First-principles data

We ran rev-vdW-DF2//r2SCAN+rVV10 on XeF₂ on Si₀.₅Ge₀.₅(100) with Si–OH and Ge–H on every dimer, arranged on alternate sides of the row (molecularly adsorbed at 0.82 per nm²) (remark: not checked against measurements; one random arrangement of the alloy; at best metastable, as a reacted form is lower in r2SCAN+rVV10) and found that its E_ads (negative for stable adsorption) is -0.37 eV. We ran rev-vdW-DF2 on SiI adsorbate on the silicon-terminated (112) face of tetragonal-phase MoSi₂ (remark: this method missed its lab check; the surface itself rearranges; some starts fell apart, so it may be short-lived) and found that its E_f [SiH₄(g)/HI(g)/H₂(g) reference] is -1.22 eV. When an O atom (bonded to 4 In; 3.84 Å from the defect) at interstitial H (charge -1; as H on metal; nearest metals In at 1.7 Å, Zn at 2.8 Å, In at 3.1 Å, Ga at 3.2 Å and Ga at 3.2 Å) in a-InGaZnO (In:Ga:Zn = 3:2:1) is calculated with HSE06 on r2SCAN geometries (remark: such values missed their lab check; a learned potential made the glass; usually not the lowest form at this charge; the sign means little, as η is near 1), the C_Q(¹⁷O) is -2.57 MHz. When the gas-phase dissociative electron attachment e⁻ + EtCOOH → C2H5 + HOCO⁻ (parent molecule: propionic acid) is calculated with PBE0-D3(BJ)//ωB97X-D3(BJ) (remark: not checked against measurements), the reaction threshold energy from thermochemistry at 0 K is 2.62 eV.